Relaxed structures from a DFT study of perovskite SrZrO3 with 1 Sc for Zr and 1 interstitial H in 8 formula units; lowest arrangement found, stress-free

They can include metastable forms, forms that only their symmetry keeps from distorting, and reference structures, such as a clean host or a free molecule. Many lattices were held, and may come from another functional. Learned potentials proposed many of the starting structures, and made any amorphous part.

A crystal, started in the perovskite structure (1 H, 24 O, 1 Sc, 8 Sr and 7 Zr atoms), loosely relaxed in PBEsol with the lattice free:
41
Lattice="8.2243 0.0405 -0.0224 0.0404 8.1949 -0.002 -0.0223 -0.0019 8.13" pbc="T T T"
O 4.131 2.357 1.578
O 6.469 4.134 1.614
O 8.24 6.477 1.627
O 2.381 8.204 1.696
Zr 6.183 6.176 1.938
Zr 2.088 2.062 2.02
Zr 6.166 2.086 1.98
Zr 2.068 6.152 1.968
O 5.889 0.035 2.303
O 1.794 4.109 2.33
O 4.127 5.897 2.289
O 0.016 1.781 2.357
O 5.89 2.507 4.001
Sr 8.149 4.014 3.989
Sr 3.94 4.102 3.978
O 6.547 5.939 3.993
O 1.816 6.51 4.007
Sr 4.023 7.979 3.977
Sr 8.079 8.086 3.965
O 2.652 1.876 4.063
H 3.87 2.048 5.321
O 8.2 1.773 5.607
O 5.836 0.038 5.684
O 4.105 5.88 5.716
O 1.709 4.112 5.769
Zr 6.275 2.063 6.016
Zr 6.169 6.183 6.038
Sc 1.898 2.063 6.076
Zr 2.042 6.163 6.051
O 4.094 2.314 6.268
O 6.437 4.119 6.377
O 8.201 6.482 6.37
O 2.31 8.197 6.384
Sr 4.136 0.196 8.039
O 6.392 1.688 8.043
Sr 4.245 4.221 8.032
Sr 0.186 0.111 8.097
O 1.656 2.268 8.112
Sr 0.128 4.239 8.077
O 2.289 5.755 8.088
O 5.717 6.416 8.058

A crystal, started in the perovskite structure (1 H, 24 O, 1 Sc, 8 Sr and 7 Zr atoms), relaxed in PBEsol with the lattice free:
41
Lattice="8.1994 -0.0042 -0.0264 -0.0043 8.1917 0.0522 -0.0264 0.0522 8.1553" pbc="T T T"
O 1.735 2.321 0.034
O 2.431 5.87 0.036
Sr 0.056 0.164 0.117
Sr 0.043 4.183 0.204
O 0.022 6.363 1.673
O 4.128 2.45 1.752
O 2.405 8.195 1.814
O 5.835 8.195 1.77
Zr 6.157 2.057 2.047
Zr 6.169 6.138 2.033
Zr 2.091 2.055 2.082
Zr 2.071 6.145 2.057
O 0.023 1.673 2.313
O 6.523 4.099 2.319
O 1.75 4.106 2.361
O 4.121 5.917 2.444
Sr 4.124 8.03 3.875
Sr 4.06 3.984 4.005
O 2.56 1.802 4.125
O 5.739 1.78 4.076
O 1.728 6.448 4.099
O 6.495 6.458 4.085
Sr 0.04 4.347 4.183
Sr 0.052 0.099 4.258
H 3.871 1.754 5.419
O -0.014 2.351 5.627
O 5.797 4.129 5.836
O 2.367 4.15 5.881
O 4.103 6.589 5.905
Zr 6.268 2.111 6.083
Zr 6.153 6.189 6.133
Sc 1.9 2.128 6.162
Zr 2.045 6.202 6.15
O 1.675 0.043 6.39
O 6.509 0.052 6.372
O 4.087 1.821 6.395
O -0.011 5.79 6.391
Sr 4.052 4.04 7.944
O 6.46 2.377 8.124
Sr 4.065 8.078 8.084
O 5.781 5.898 8.164

A crystal, started in the perovskite structure (1 H, 24 O, 1 Sc, 8 Sr and 7 Zr atoms), relaxed in r2SCAN+rVV10 with the lattice free:
41
Lattice="8.2247 -0.0042 -0.0198 -0.0042 8.2101 0.0427 -0.0198 0.0428 8.1764" pbc="T T T"
O 1.744 2.321 0.027
O 2.423 5.884 0.028
Sr 0.059 0.153 0.11
Sr 0.044 4.19 0.183
O 0.021 6.374 1.685
O 4.138 2.433 1.758
O 2.397 8.209 1.809
O 5.861 8.212 1.773
Zr 6.189 6.151 2.038
Zr 2.093 2.057 2.08
Zr 6.176 2.058 2.057
Zr 2.076 6.155 2.054
O 0.018 1.689 2.317
O 6.525 4.105 2.332
O 1.764 4.113 2.353
O 4.134 5.93 2.427
Sr 4.127 8.048 3.886
Sr 4.078 3.998 4.012
O 2.534 1.801 4.125
O 5.758 1.782 4.096
O 1.751 6.453 4.101
O 6.509 6.469 4.093
Sr 0.044 4.337 4.183
Sr 0.063 0.092 4.255
H 3.937 1.756 5.461
O -0.008 2.349 5.66
O 5.83 4.132 5.851
O 2.375 4.151 5.892
O 4.122 6.586 5.917
Zr 6.3 2.11 6.106
Zr 6.176 6.197 6.145
Sc 1.92 2.121 6.168
Zr 2.058 6.205 6.159
O 1.703 0.034 6.403
O 6.523 0.046 6.396
O 4.106 1.826 6.424
O -0.005 5.81 6.394
Sr 4.072 4.045 7.979
Sr 4.084 8.097 8.107
O 6.479 2.375 8.151
O 5.821 5.903 8.183

A crystal, started in the perovskite structure (1 H, 24 O, 1 Sc, 8 Sr and 7 Zr atoms), relaxed in LDA with the lattice free:
41
Lattice="8.1237 -0.0051 -0.0301 -0.0051 8.1221 0.0561 -0.03 0.0561 8.0863" pbc="T T T"
O 1.72 2.314 0.037
O 2.423 5.807 0.038
Sr 0.055 0.174 0.124
Sr 0.041 4.153 0.217
O 0.021 6.316 1.644
O 4.09 2.45 1.741
O 5.769 8.126 1.74
O 2.398 8.128 1.792
Zr 6.102 2.04 2.028
Zr 2.052 6.095 2.042
Zr 6.11 6.086 2.015
Zr 2.073 2.039 2.071
O 0.026 1.643 2.295
O 6.48 4.064 2.31
O 1.72 4.071 2.359
O 4.083 5.86 2.443
Sr 4.091 7.956 3.839
O 5.684 1.75 4.036
Sr 4.022 3.942 3.968
O 2.557 1.778 4.101
O 1.698 6.409 4.068
O 6.443 6.42 4.052
Sr 0.048 0.11 4.235
Sr 0.037 4.323 4.163
H 3.791 1.733 5.345
O -0.016 2.334 5.566
O 2.346 4.116 5.821
O 5.733 4.098 5.772
O 4.061 6.549 5.852
Zr 6.199 2.094 6.027
Sc 1.877 2.116 6.116
Zr 6.091 6.139 6.084
Zr 2.022 6.153 6.103
O 6.452 0.053 6.333
O 4.041 1.804 6.323
O 1.651 0.051 6.35
O -0.014 5.733 6.35
Sr 4.009 3.994 7.863
Sr 4.021 8.013 8.004
O 6.399 2.374 8.053
O 5.708 5.834 8.095
